At the HSE06 ΔSCF on r²SCAN+rVV10 geometries level, a C atom (in a molecule with no bond to the surface; bonded to 4 C) of intact adsorbed tBuCOOH on OH-terminated amorphous SiO2 (4.1 OH nm⁻²) (adsorbed at an areal density of 0.69/nm²) (remark: not checked against measurements; one small patch, and a learned potential made the glass; the surface is metastable, as it has a lower form) shows a core-level C 1s binding-energy shift (relative to C bonded to 4 C in gaseous tBuCOOH) of -0.34 eV.